Calculated properties

Sr3Ga3Si2SbO14 [P321]; HSE06; unit-cell parameter a 8.305 Å; cell parameter along the c axis 5.087 Å
NbCo5(100) surface [Cmmm], 3.6-Å-thick slab; r2SCAN; γ_surf 2.42 J m-2
ordered Ta0.5Nb0.5P(010) surface [Pc], 4.7-Å-thick slab; PBEsol (remark: doubtful); work function Φ 4.68 eV
MgNiP [P4/nmm], Al substituting for Mg, substitution level 1/16; rev-vdW-DF2; DOS within ~0.4 eV of E_F 0.521 states/eV per atom